Calculated properties

| compound | case | functional | remark | result |
|---|---|---|---|---|
| a-HfO$_{2}$ slab with 6.7 surface OH per nm² | reaction O-H* + Mo(NtBu)2(NMe2)2 → O-Mo(NtBu)(NHtBu)(NMe2)2* (Mo(NtBu)2(NMe2)2 = bis(tert-butylimido)bis(dimethylamido)molybdenum), A = 2.39 nm², P = 10 Pa | transition-state theory on rev-vdW-DF2//r2SCAN+rVV10 | this method missed its lab check on sticking probabilities; one patch of a glass that a learned potential made; the product can fall back, so it assumes a further step that takes 1 s; with estimated vibrations | log10(r$_{net}$ / s⁻¹) per site at 150 °C, competing reactions neglected 0.2; log10(r$_{net}$ / s⁻¹) per site at 250 °C, competing reactions neglected -3.6; log10(r$_{net}$ / s⁻¹) per site at 350 °C, competing reactions neglected -6.2; log10(r$_{net}$ / s⁻¹) per site at 450 °C, competing reactions neglected -8.1 |
| a-SiO$_{2}$ slab with 4.1 surface OH per nm² | reaction O-[C10H23Si]* + Ru(EtCp)2 → O-Ru(EtCp)* + [C10H23Si]EtCp (Ru(EtCp)2 = bis(ethylcyclopentadienyl)ruthenium) at a full inhibitor layer of (dimethylamino)dimethyl(octyl)silane (bound by SiMe2(nOct)(NMe2) + H* → SiC10H23* + C2H7N; 2.8 per nm²), A = 1.45 nm², P = 10 Pa | transition-state theory on rev-vdW-DF2//r2SCAN+rVV10 | not checked against measurements; a structure isn't fully relaxed; from a constrained structure, not a true saddle; one patch of a glass that a learned potential made; the final products' energy is unknown; the slab has a lower form; with estimated vibrations | log10(r$_{net}$ / s⁻¹) per site at 150 °C, competing reactions neglected -58.7; log10(r$_{net}$ / s⁻¹) per site at 250 °C, competing reactions neglected -48.2; log10(r$_{net}$ / s⁻¹) per site at 350 °C, competing reactions neglected -40.9 |
| bare W(110) | reaction MoCl5 → MoCl4* + Cl* at a full inhibitor layer of (dimethylamino)dimethyl(3,3,3-trifluoropropyl)silane (bound by SiMe2(C2H4CF3)(NMe2) → SiC6H13NF3* + CH3*; 1.3 per nm²), less one molecule per cell,, 1.48 nm² cell, gas at 10 Pa | transition-state theory on rev-vdW-DF2//r2SCAN+rVV10 | not checked against measurements; a higher saddle may lie on the way; an unconfirmed saddle; other bonds change too; with estimated vibrations | log10(r$_{net}$ / s⁻¹) per site at 250 °C, competing reactions neglected 4.1; log10(r$_{net}$ / s⁻¹) per site at 400 °C, competing reactions neglected 4.1; log10(r$_{net}$ / s⁻¹) per site at 550 °C, competing reactions neglected 4.0 |